First-principles data

compound & space group & system & theory & remark & CBM depth below vacuum [eV] & expt. \\
\hline
GaTeCl & - & Si on the Ga site (Si_Ga) in a sheet, on 1 of 12 sublattice sites & LDA & doubtful & 4.80 & - \\
Hg2MgS2Se(100) & I-4m2 & 8.4 Å slab & PW91 & - & 4.59 & - \\
Li2ReCl6 & R-3 & sheet, 1 layer & LDA & - & 5.69 & - \\
Hf2SSe2Te & Pm & 2D slab, 2-layer & LDA & - & 5.15 & - \\
skippenite (Bi2Se2Te) & - & 2D slab, layer number N = 1 & LDA & - & 5.04 & - \\
TiSnS4 & - & (110) film, about 8 Å thick (on the ordered crystal's own axes), with Te for the outermost S & HSE06 & - & 5.22 & - \\
Zr2SSe3 & Cm & sheet, 1 layer & PBE0@PBE & - & 4.43 & - \\
c-Na3SbS4(001) & - & 10.7 Å slab & HSE06@PBE & - & 3.80 & - \\
wurtzite ZnSe(10-10) & P6_3mc & 10.3 Å slab & PBE & - & 3.84 & ZnSe (F-43m): electron affinity 4.09 eV (approximate value) \\
BeCd2SSe2 & Imm2 & (010) surface, 18.4 Å film & PBE & - & 4.17 & - \\
SnSi2Ge3 & Imm2 & (010) surface, 6.1 Å film, hydrogen-capped & AM05 & - & 3.05 & - \\
Ga2Al3P2As3(100) & Imm2 & 4.0 Å slab & PBEsol & - & 3.87 & - \\
Al2GaP2As(11-20) & P3m1 & 7.8 Å slab & PBEsol & - & 4.35 & - \\
In2AsSb(11-20) & P3m1 & 4.4 Å slab & MS2 & - & 3.65 & - \\
zinc-blende InAs(110) & F-43m & 4.3 Å slab & PBE & - & 3.43 & electron affinity 4.9 eV (single crystal, (110) face, photoelectric threshold minus gap) \\
LiInO2(100) & I4_1/amd & 4.3 Å slab & PBE & - & 3.66 & - \\